TiSnS2Se2 (space group P-3m1), Al atom occupying a Ti lattice site (Al_Ti), 1 of 4 replaced / r2SCAN+D3(BJ) / theoretical largest spacing between adjacent energy levels near the Fermi level: 0.321 eV / theoretical HOMO-LUMO gap: 0.000 eV
Al3B2P3As2 (space group R3m), neutral As antisite on the Al site (As_Al) (next to 3 As and 1 P), periodic cell with 70 atoms / HSE12s (remark: doubtful) / theoretical largest spacing between adjacent energy levels near the Fermi level: 0.791 eV
K2H2MnOF5 (space group P21/m) / HSE06 (remark: not the ground state; doubtful) / theoretical largest spacing between adjacent energy levels near the Fermi level: 3.238 eV
SnGe2N4 (space group Fd-3m), neutral N vacancy, 28-atom cell / HSE06 / theoretical largest spacing between adjacent energy levels near the Fermi level: 1.885 eV / theoretical HOMO-LUMO gap: 0.000 eV